Calculated properties

With HSE06 on r2SCAN geometries, we obtain for SiO2 (No. 152) (α-quartz prototype, biaxial tensile loading, εxx = εyy, σzz = 0, z ⊥ (11-20)) (remark: not checked against measurements; in r2SCAN an instability sets in before the peak) an ideal biaxial strength (estimated at r2SCAN's peak strain) of 44.1 GPa.
Calculations on a Ru monomer at a triangular-microfacet B step of Ru(0001) with every third edge atom replaced by Co with transition-state theory on r2SCAN+rVV10 with PBEsol's prefactor (remark: this method missed its lab check on barriers; the program warned about an electronic state; functionals disagree on its spin; the added element's arrangement is assumed) yield a rate per path of hopping on the terrace (25 °C) of 300 s⁻¹, a rate per path of hopping on the terrace (100 °C) of 32000 s⁻¹, a rate per path of hopping on the terrace (250 °C) of 6.4e+06 s⁻¹ and a rate per path of hopping on the terrace (400 °C) of 1.2e+08 s⁻¹.
Calculations on the surface reaction CH2N* → HCN* + H* on the Al-terminated γ-TiAl(110) surface with r2SCAN+rVV10//rev-vdW-DF2 (remark: the same calculation in rev-vdW-DF2 missed its lab check; the slab's lower magnetic state isn't used) yield an activation barrier from the adsorbed reactant of 0.65 eV.
With r2SCAN+rVV10, we obtain for AsH3 adsorbed on W(110), with half a layer of O in threefold hollows (2×1) (coverage 0.88 per nm², intact) (remark: at best metastable, as a reacted form is lower in r2SCAN+rVV10) a shortest bond from adsorbate As to surface W of 2.62 Å and a largest change in As-H bond length on adsorption of -0.014 Å.
Calculations on the reaction O-H* + Mo(NMe2)4 → O-Mo(NMe2)3* + HNMe2 (Mo(NMe2)4 = tetrakis(dimethylamido)molybdenum) at a full inhibitor layer of bis(dimethylamino)dimethylsilane (bound by SiMe2(NMe2)2 + H* → SiC4H12N* + C2H7N; 1.8 per nm²), less one molecule per cell, on amorphous Al2O3 with 7.2 OH per nm² (1.11 nm² cell) with r2SCAN+rVV10 (remark: not checked against measurements; its electronic state is in doubt; one patch of a glass that a learned potential made; the slab has a lower form) yield a reaction energy (from the separated reactants to the separated products) of -0.61 eV.
Calculations on Au at an interstitial site (Au_i) in monoclinic HfO2 (No. 14) with r2SCAN with HSE06 band edges (remark: a lower state may be missing; spin-orbit coupling matters here, and is left out; less sure for a partly filled d or f shell; the carriers may be the host's own; an unsure finite-size correction; a charge may not be stable; the host's gap may be too narrow) yield a transition level above valence band (+3/+2) of 2.07 eV and a transition level below conduction band (+3/+2) of 3.61 eV.
With ωB97M-V without VV10//ωB97X-D3(BJ), we obtain for gaseous MoF5(SMe) (name: pentafluoro(methanethiolato)molybdenum) a dipole moment of 4.00 D.
Calculations on Sn on In's site with added H near the interface of amorphous Al2O3 on bixbyite In2O3(001) (0.9 Å into the bixbyite In2O3 from interface 1) with DFT (r2SCAN) (remark: one site in one model; not checked against measurements) yield a binding energy (positive if bound) relative to a free H atom (Fermi level at the VBM of bixbyite In2O3) of 4.35 eV, a binding energy (positive if bound) relative to a free H atom (Fermi level at mid-gap of bixbyite In2O3) of 3.51 eV and a binding energy (positive if bound) relative to a free H atom (Fermi level at the CBM of bixbyite In2O3) of 2.68 eV.
With rev-vdW-DF2, we obtain for the Si-terminated C54 TiSi2(111) slab with S substituted at one Si site 3.1 Å below the surface (c > b > a cell setting) (remark: this method missed its lab check on pure metals; the clean surface is partly reconstructed) a substitution energy (S taken from gaseous H2S minus H2, Si returned to solid Si) of -0.14 eV and a segregation energy (from the like site 4.4 Å deep, negative if this site is favored) of -0.01 eV.
Calculations on C incorporated on the N sublattice (CN) in wurtzite AlN (No. 186) (charge +1, spin 1, about C1 symmetry, nucleus: C with 4 Al at 1.97 to 2.15 Å, part of the defect and with the most spin) with PBEsol on HSE06 geometries yield an isotropic ¹³C hyperfine coupling a of 23.3 MHz, an axial ¹³C hyperfine coupling b (A∥ = a + 2b) of -24.4 MHz and a net spin on the atom (in its Voronoi cell) of 1.065 electrons.
With hybrid DFT (HSE06), we obtain for a C–H defect pair (C_Si–H_i) in Si-I (lowest formation energy configuration for each q) a lowest principal value of the elastic dipole (positive if it expands the crystal) (charge 0) of -11.6 eV, a middle principal value of the elastic dipole (positive if it expands the crystal) (charge 0) of -11.6 eV and a highest principal value of the elastic dipole (positive if it expands the crystal) (charge 0) of 4.3 eV.
Calculations on Ca-substituted perovskite BaTiO3 (1 Ca on Ba sites per 8 formula units) (R3m phase, no external stress, a ≤ b ≤ c in pseudocubic notation) with PBEsol on r2SCAN+rVV10 geometries (remark: not checked against measurements; functionals give different space groups) yield a mean Born effective charge of Ti along a of 6.29 e, a mean Born effective charge of Ti along b of 6.29 e, a mean Born effective charge of Ti along c of 6.29 e, a mean Born effective charge of O along a of -3.02 e, a mean Born effective charge of O along b of -3.02 e and a mean Born effective charge of O along c of -3.02 e.
With r2SCAN+rVV10//rev-vdW-DF2, we obtain for the decomposition of surface-bound NH3 to surface-bound NH2 and H on Mo(110) with 2.9 coadsorbed (CH3)3CN per nm² (simulation cell of 1.75 nm² in the surface plane) (remark: the same calculation in rev-vdW-DF2 missed its lab check on clean surfaces' barriers; any barrier to entering the layer is left out) an energy of the transition state relative to the gas-phase reactant of -0.18 eV.
With RPBE//rev-vdW-DF2, we obtain for the reaction Si3H8* → SiH3SiHSiH3* + H* on Si-terminated CoSi2(111) precovered with 16.1 Si per nm² (1.12 nm² cell) (remark: not checked against measurements) a reaction energy (each species adsorbed separately) of -0.87 eV.
With LAK on r2SCAN geometries, we obtain for a Ga atom (bonded to 4 O; 3.11 Å from the defect) at an O vacancy holding one H (charge -1; as H on metal; the missing O was bonded to 2 In, 1 Ga and 1 Zn; nearest metals Zn at 1.8 Å, In at 1.8 Å, Ga at 1.9 Å, In at 2.7 Å and Ga at 3.3 Å) in amorphous phase of InGaZnO4 (270 K/ps quench) (remark: such values missed their lab check; a learned potential made the glass; it may ionize in a larger cell; metals trap two of the electrons, and in HSE06 such forms are almost never as stable as charge +1; includes a lasting rearrangement of the glass) a quadrupole coupling C_Q of ⁷¹Ga of -13.6 MHz.
With B3LYP-D4/C-PCM, we obtain for aqueous C6H18O3Si3 (SMILES C[Si]1(C)O[Si](C)(C)[O:2][Si:1](C)(C)O1, between its mapped atoms) (before any attack) a Si-O distance (bond to the leaving group) of 1.658 Å.